Simulation summary

- (01-12)-oriented ZnSr3As2O9 surface (space group P-3m1): r2SCAN ionization potential 5.62 eV
- (11-20)-oriented ordered ZnTe0.5Se0.5 surface (space group R3m): r2SCAN ionization potential 5.53 eV